DFT results

Task: estimate the DFT-PBE result for AlLa₂O₆Sc in #87 (ε_biax = +0.8% in the (001) plane).
Answer: electron band mass 0.70 m_0

Task: estimate the DFT-PBE result for CGe₃ in #31.
Answer: K_0 88 GPa

Task: estimate the SevenNet-0 (machine-learned potential) result for InNTi₂ in #194 (-0.75% strain applied along the [11-20] axis).
Answer: strain energy E_s 0.317 meV per atom and uniaxial stress (tension positive) -0.935 GPa

Task: estimate the DFT (LDA) result for F₃In₄N₃ in #5.
Answer: atomic volume 13.8 Å3/atom

Q: What does DFT (r2SCAN) give for Ti2SnSiO8 in Pmmm?
A: The atomic volume is 10.3 Å3/atom.

Q: What does DFT-PBE give for LaO₆SbTi in #149 (remark: without LO-TO splitting)?
A: The highest-frequency Γ mode without LO–TO splitting is 644 1/cm.

Q: What does PW91 give for PtTi in #123 (same cell size and shape as PtFe)?
A: The calculated VBM–CBM gap is 0.00 eV.

Task: estimate the DFT-PBEsol result for HZO in #115 (ε_biax = +1% in the (001) plane).
Answer: lattice constant a 3.605 angstrom, c-axis length 5.134 angstrom, ρ 8.306 g/cm³, average nearest-neighbour interatomic distance 2.077 angstrom, shortest bond length from Zr to its first coordination sphere 2.082 angstrom and longest Zr bond length in the first coordination shell 2.082 angstrom

Task: estimate the non-SCC DFTB+LJ (tight binding) result for a free-standing 2D crystal of molybdenum disulfide (+3% in-plane biaxial strain) (remark: without LO-TO splitting).
Answer: highest-frequency Γ mode without LO–TO splitting 698 1/cm

Q: What does EAM (force field) give for TaTi in #65 (-1.2% strain applied along the [100] axis)?
A: The atomic volume is 17.8 Å3/atom.

Task: estimate the DFT-PBEsol result for Al₂As₃Ga₂Sb in #160 (ε_biax = +3% in the (11-20) plane).
Answer: lattice constant a 8.344 angstrom, c-axis length 20.66 angstrom, ρ 4.420 g/cm³, average nearest-neighbour interatomic distance 2.514 angstrom, shortest bond length from Ga to its first coordination sphere 2.498 angstrom and longest Ga bond length in the first coordination shell 2.643 angstrom

Q: What does DFT (LDA) give for Co₃GaMn₃Pb in #99 (same cell size and shape as Mn₃Co₃GaGe)?
A: The electronic density of states near the Fermi level (within about 0.2 eV) is 1.019 states/eV per atom, the spin polarization around the Fermi energy is -7.13 % and the highest spin magnetic moment among all atomic sites is 2.833 μB.